First-principles data

Compound; Symmetry; System; Functional; Remark; Result
La3Tl2; Immm; -; rev-vdW-DF2; -; average volume per atom 33.6 A^3/atom
cadmium gallium selenide (CdGa2Se4); P-42m, tetragonal; -; AM05; -; formation energy from the elements -0.59 eV atom⁻¹
Hf1 La1 Nb1 O6; P-31c, trigonal; -; r2SCAN+D3(BJ)-ATM; -; hole effective mass (harmonic mean over directions) 1.880 m_e
Be4 Cd1 Te5; I-4m2, tetragonal; +1.6% axial strain in the [001] direction; LDA; -; "E_strain 1.292 meV atom⁻¹; uniaxial stress (+ tensile, − compressive) 1.111 GPa"
Ag2 Ca1 Si1 Te4; I-42m, tetragonal; -; DD-RSH-CAM; -; theoretical energy band gap 2.14 eV
Cu2 Sn1 Te3; Imm2, orthorhombic; +0.8% equibiaxial strain in (001); PBEsol; -; average volume per atom 28.1 A^3/atom
Si2 Sn1; Imma, orthorhombic; -; optB86b-vdW; -; mean density of states in a window of roughly ±0.2 eV centred on EF 0.110 states/eV per atom
gallium monochloride (GaCl); Cmcm, orthorhombic; under uniaxial strain of +1.6% in the [001] direction, other dimensions fixed; HSE06+D3(BJ); doubtful: it relaxed to a cell whose proportions differ from the given one's by over 8%; "theoretical direct gap Eg,dir 1.462 eV; E_strain 1.748 meV atom⁻¹; uniaxial stress (+ tensile, − compressive) 1.366 GPa"
Hg3Be3Se4Te2; P3m1; -; HSE06; -; theoretical energy band gap 0.37 eV
Ag1 Ga5 Te8; P-42m, tetragonal; -; ωB97X; -; theoretical energy band gap 5.10 eV
Hf1 Si1 Ti1; P4/nmm, tetragonal; +0.8% axial strain in the [110] direction; PBEsol; -; theoretical energy band gap 0.00 eV
In1 Pd1 Y1; P-62m, hexagonal; -; AM05; -; mean density of states in a window of roughly ±0.2 eV centred on EF 0.683 states/eV per atom
In1 Mg1 Ni2; P4/mmm, tetragonal; -; HSE06; -; bulk modulus 115 GPa
Pt1 S4 Sn1; P3m1, trigonal; SL with (m, n) = (1, 1); rev-vdW-DF2; -; "hole effective mass (harmonic mean over directions) 1.075 m_e; G_VRH 24.76 GPa; E_VRH 61.81 GPa; largest normal-mode wavenumber at the simulation cell's Brillouin-zone center 347.4 cm^-1; ν_VRH 0.248"
ordered Rb2.5Na0.5CO3F; Pm, monoclinic; -; LDA; doubtful: it includes the strain energy of another functional's geometry; formation energy from the elements -2.24 eV atom⁻¹
C4 Ti1 V3; Pmm2, orthorhombic; -; r2SCAN+rVV10; doubtful: it includes the strain energy of another functional's geometry; formation energy from the elements -0.10 eV atom⁻¹
ordered GaP0.125As0.75Sb0.125; R3m, rhombohedral; -; PBEsol; without LO-TO splitting; ω_max(Γ) 352 cm^-1
C5 Sn3; R3m, rhombohedral; -; SevenNet-l3i5 (machine-learned potential); without LO-TO splitting; ω_max(Γ) 1131 cm^-1
ordered Cs1.5Rb0.5CuP; Pm, monoclinic; -1.2% equibiaxial strain in (100); SevenNet-l3i5 (machine-learned potential); doubtful: it relaxed to a cell whose proportions differ from the given one's by over 8%; average volume per atom 32.2 A^3/atom
Co1 Cu1 Pt8; Cmmm, orthorhombic; -; MACE-MPA-0 (machine-learned potential); -; "G_VRH 68.18 GPa; E_VRH 186.9 GPa; largest normal-mode wavenumber at the simulation cell's Brillouin-zone center 210.3 cm^-1; CoPt4–CuPt4 mixing energy (I4/mmm endmembers as reference) 17.80 meV atom⁻¹; ν_VRH 0.371; polycrystalline P-wave velocity 4.212 km/s"
Au1 Ge1 La1 Zn2; Imm2, orthorhombic; -; r2SCAN; -; "mean density of states in a window of roughly ±0.2 eV centred on EF 0.332 states/eV per atom; direction-averaged Drude plasma frequency 4.910 eV; bulk resistivity × MFP, directional mean 15.97 10⁻¹⁶ Ω m²"
ordered Mg0.5Zn0.5O; Cm, monoclinic; -; r2SCAN; -; average distance d_avg from O to the 4 nearest atoms 1.972 Å
Cu1 Pd2 Zn1; Fm-3m, cubic; -; LDA; -; "mean density of states in a window of roughly ±0.2 eV centred on EF 0.174 states/eV per atom; mean Fermi velocity ⟨vF⟩ 9.519 10⁵ m/s"
Ga4AlSb5; Imm2; -; PET-OMat-S (machine-learned potential); -; bulk modulus 47 GPa
Ca2HfTiSb4; P2/m; -; MACE-MPA-0 (machine-learned potential); -; "G_VRH 28.88 GPa; E_VRH 72.61 GPa; ν_VRH 0.257; polycrystalline P-wave velocity 3.828 km/s; polycrystalline transverse sound velocity 2.189 km/s; elastic Debye temperature θD 240.4 K"
LaZr3N4; Cmmm; -; PBEsol; -; formation energy from the elements -1.73 eV atom⁻¹
ordered SrScIn0.25Ga0.75; I4mm, tetragonal; -; HSE06; -; formation energy from the elements -0.43 eV atom⁻¹
Hg3 S1 Se2; Cmc21, orthorhombic; -; r2SCAN+rVV10; -; formation energy from the elements -0.23 eV atom⁻¹
H2AsPZrO6; P3; -; rVV10; -; bulk modulus 31 GPa
Mg2 Pb1 S3; P-3m1, trigonal; -; PBEsol+D3(BJ); -; theoretical energy band gap 1.06 eV
Al2 In3 N2 P3; R3m, rhombohedral; -; HSE06; doubtful: it includes the strain energy of another functional's geometry; formation energy from the elements -0.28 eV atom⁻¹
Bi1 Nb6 Sb1; Pm-3, cubic; -; LDA; -; average volume per atom 17.8 A^3/atom